Computed values

oxygen-vacancy–fluorine complex near the interface of an amorphous La2O3 film on amorphous SiO2, z = 0.5 Å into amorphous La2O3, with z = 0 at interface 1 / TASK (remark: one site in one model; includes a wider rearrangement of the stack; the same calculation in HSE06 missed its lab check) / +1/-1 trap level above the valence band edge of amorphous La2O3: 3.30 eV